Calculated properties

GaAs(100) covered by BeSe(100); r2SCAN+rVV10; shortest distance across 2.17 Å
RbO(011) covered by Ag(111); r2SCAN+rVV10; shortest distance across 3.45 Å; interface dipole 2.75 eV